Simulation summary

Compound & System & Functional & Shortest Ta-Al distance [Å] & Shortest Ta-Ni distance [Å] & Bader charge of the Ta solute [e] & Expansion normal to the boundary, relative to the clean one [Å] \\
\hline
Ta substituting for Ni at the Σ3 (111)[1-10] symmetric tilt grain boundary in CsCl-type NiAl & 1.76 solute atoms per nm² & r2SCAN & 2.61 & 2.65 & -0.38 & 0.10 \\